Calculated properties

crystal, system, functional, remark, thermochemical threshold at 0 K [eV]
gas-phase ion-pair formation e⁻ + SbMe2(OiPr) → SbMe2⁻ + OiPr⁺ (rearranged) + e⁻, -, ωB97M-V//ωB97X-D3(BJ), not checked against measurements, 7.73
gas-phase dissociative electron attachment e⁻ + SnCpCl3 → SnCpCl2⁻ + Cl, -, B2GP-PLYP-D3(BJ)//ωB97X-D3(BJ), not checked against measurements, -0.21
the gas-phase dissociative electron attachment e⁻ + Zr(NMe2)3(SMe) → Zr(NMe2)3 + SMe⁻, -, r2SCAN-D4//ωB97X-D3(BJ), not checked against measurements, 2.02
gas-phase dissociative ionization e⁻ + Mg(EtCp)F → Mg(EtCp)⁺ + F + 2 e⁻, -, CCSD(T)//ωB97X-D3(BJ), not checked against measurements, 12.55
gas-phase dissociative ionization e⁻ + Cu(nacnac)(CNMe) → Cu(nacnac) + CNMe⁺ + 2 e⁻, "CNMe: methyl isocyanide, nacnac: N,N'-dimethyl-2,4-pentanediiminato", PBE0-D3(BJ)//ωB97X-D3(BJ), not checked against measurements, 12.73
gas-phase dissociative ionization e⁻ + Cu(nacnac)(OH2) → Cu(OH2) + nacnac⁺ (rearranged) + 2 e⁻, "nacnac: N,N'-dimethyl-2,4-pentanediiminato", r2SCAN-D4//ωB97X-D3(BJ), not checked against measurements, 8.27
gas-phase ion-pair formation e⁻ + Si(NMe2)3(OMe) → Si(NMe2)2(OMe)⁻ + NMe2⁺ (rearranged) + e⁻, -, ωB97M-V//ωB97X-D3(BJ), not checked against measurements, 8.94
gas-phase dissociative electron attachment e⁻ + WCl5(NEt2) → WCl5⁻ + NEt2, -, r2SCAN-D4//ωB97X-D3(BJ), not checked against measurements, -0.93